crystal & symmetry & system & theory & remark & E$_f$ [eV] \\
\hline
trigonal thallium cadmium chromium chloride (TlCdCrCl$_6$) & P312 & neutral antisite cadmium on the chlorine sublattice, pure-element reservoirs, 27-atom supercell & r2SCAN meta-GGA & - & 2.90 \\
tetragonal Sr$_2$In intermetallic & I4/mmm & neutral antisite indium on the strontium sublattice, supercell size: 27 atoms, chemical potential limit: In-rich & PET-MAD-S 1.6 (machine-learned potential) & - & -0.05 \\
tetragonal cobalt nickel selenide (Co$_5$NiSe$_8$) & I$\bar{4}$m2 & neutral cobalt vacancy (4-fold site), pure-element reservoirs, 28-atom supercell & DFT (PBEsol) & - & 0.50 \\
tetragonal RuPtNi$_2$Al$_4$ intermetallic & P4/mmm & neutral nickel vacancy (site 1 of 2), pure-element reservoirs, 32-atom supercell & BEEF-vdW & doubtful: it includes the strain energy of another functional's geometry & 0.82 \\
cubic barium yttrium hafnium oxide (Ba$_2$YHfO$_6$) & Fm$\bar{3}$m & neutral oxygen vacancy, pure-element reservoirs, 40-atom supercell & HSE06 hybrid DFT & doubtful: it includes the strain energy of another functional's geometry & -1.69 \\
trigonal ScCu$_8$Sn$_3$ intermetallic & P3m1 & neutral copper vacancy (site 4 of 4), pure-element reservoirs, 36-atom supercell & r2SCAN meta-GGA & - & 0.72 \\
triclinic SrLaGa$_2$ intermetallic & P$\bar{1}$ & neutral antisite gallium on the lanthanum sublattice, pure-element reservoirs, 32-atom supercell & PET-MAD-S 1.6 (machine-learned potential) & - & 1.61 \\
ordered InTe$_{0.5}$Se$_{0.5}$ & - & neutral antisite tellurium on the selenium sublattice in a sheet, pure-element reservoirs, 36-atom supercell & PET-MAD-S 1.6 (machine-learned potential) & - & 0.29 \\
rhombohedral strontium nickel hydride (SrNiH$_6$) & R$\bar{3}$m & neutral hydrogen interstitial, pure-element reservoirs, 32-atom supercell & TPSS & doubtful: it includes the strain energy of another functional's geometry & 1.11 \\
hexagonal niobium tungsten molybdenum carbide (NbW$_4$MoC$_6$) & P$\bar{6}$m2 & neutral antisite molybdenum on the tungsten sublattice (site 2 of 2), pure-element reservoirs, 48-atom supercell & DFT (PBEsol) & - & 0.04 \\
monoclinic ordered Sn$_{0.125}$Si$_{0.875}$ & P2$_1$/m & neutral fluorine interstitial defect, supercell size: 32 atoms, chemical potential limit: Si-rich & HSE06 hybrid DFT & doubtful: it includes the strain energy of another functional's geometry & -2.09 \\
NaSc₂BiO₆ & #146 & neutral Na antisite on the Bi site, 40-atom cell, from the pure elements & SevenNet-0 (machine-learned potential) & - & 4.12 \\
triclinic InGaB$_2$As$_4$ & P1 & neutral antisite gallium on the arsenic sublattice (next to 3 B), pure-element reservoirs, 32-atom supercell & DFT-LDA & doubtful: it includes the strain energy of another functional's geometry & 1.20 \\
tetragonal Cs$_2$TiBr$_5$I & I4mm & neutral titanium vacancy, pure-element reservoirs, 36-atom supercell & PET-OMat-S+D3(BJ) (machine-learned potential) & - & 5.82 \\
rhombohedral antimony phosphide (SbP) & R3m & neutral antimony vacancy, supercell size: 32 atoms, chemical potential limit: Sb-rich & r2SCAN+D3(BJ) & doubtful & 1.82 \\
hexagonal Nb$_5$Ge$_3$ & - & neutral germanium interstitial, supercell size: 32 atoms, chemical potential limit: Ge-rich & DFT-LDA & doubtful: it includes the strain energy of another functional's geometry & -1.63 \\
hexagonal MgCu$_5$ intermetallic & P6/mmm & neutral copper vacancy (8-fold site), supercell size: 36 atoms, chemical potential limit: Cu-rich & r2SCAN+rVV10 & - & 1.02 \\
TiNbW₂N₄ & #38 & neutral N self-interstitial, 24-atom cell, from the pure elements & PET-OMAD-S (machine-learned potential) & - & 3.43 \\
tetragonal scandium platinum copper silicide (Sc$_2$Pt$_3$CuSi$_4$) & P$\bar{4}$m2 & neutral platinum vacancy (12-fold site), pure-element reservoirs, 40-atom supercell & MACE-MPA-0 (machine-learned potential) & - & 2.64 \\
rhombohedral nickel chromium titanium oxide (NiCr$_2$TiO$_6$) & R3 & neutral oxygen vacancy (site 2 of 2), pure-element reservoirs, 40-atom supercell & HSE06 hybrid DFT & doubtful: it includes the strain energy of another functional's geometry & 5.35 \\
monoclinic ordered Hg$_{0.125}$Zn$_{0.875}$Se & Pm & neutral selenium vacancy (site 5 of 8), pure-element reservoirs, 32-atom supercell & r2SCAN+D4 & - & 2.35 \\
V2Ni13 & P-1 & neutral V vacancy, 30-atom cell, Ni-rich & MACE-MPA-0 (machine-learned potential) & - & 1.77 \\
rhombohedral BaAgZn$_2$ intermetallic & R3m & neutral antisite zinc on the silver sublattice, pure-element reservoirs, 32-atom supercell & r2SCAN+SOC & doubtful: it includes the strain energy of another functional's geometry & -0.05 \\
rhombohedral Pb$_8$SSe$_3$Te$_4$ & R$\bar{3}$m & neutral hydrogen interstitial defect, pure-element reservoirs, 32-atom supercell & DFT-LDA & - & 0.83 \\